First-principles data

At the r2SCAN on r2SCAN+rVV10 geometries level, a surface O atom (bonded to Si, and to Zr of the adsorbate; 0.4 Å below the adsorbate-free surface's top heavy atom) beside reacted Zr(OiPr)4 (turned into C12H29O4Zr (with H from the slab, on O)) on (101) face of alpha-cristobalite SiO₂ carrying 4.9 hydroxyls per square nanometre as single silanols (coverage 0.61 per nm²) (remark: other products may be lower) shows a Bader charge of O (ground state) of -1.53 e and a Bader charge of O (with the core hole, counting its charge) of -0.86 e.

According to HSE06 (partly with r2SCAN force constants) + T-matrix and Boltzmann transport, Ta on Ga's site in zinc-blende GaAs (space group F-43m) (charge +1, 1 unpaired electron, no free-carrier scattering) (remark: the same calculation in r2SCAN missed its lab check on dopants that give free carriers; the defect's scattering is probably a little low; leaves out scattering by the defect's spin or reorientation; from a small supercell, whose images affect the defect strongly; rough, as its distortion may be an artifact of one k-point; the force constants are rough) has a threshold defect concentration (lowering the lattice thermal conductivity at 300 K by 10%) of 4.9e+18 cm⁻³ and a threshold defect concentration (lowering the lattice thermal conductivity at 300 K by 50%) of 9.1e+19 cm⁻³.